Calculated properties

| Crystal | Space group | Method | Remark | Alloy formation enthalpy from the Fm-3m parent compounds Sr₂CrReO₆ and Ca₂CrReO₆ [meV atom⁻¹] |
|---|---|---|---|---|
| cubic SrCaCrReO₆ | F-43m, No. 216 | PBE+U | doubtful: it includes the strain energy of another functional's geometry | 2.096 |